Simulation summary

Task: estimate the r²SCAN result for hexagonal BeScSi [P6_3/mmc].
Answer: volume 15.1 Å³ per atom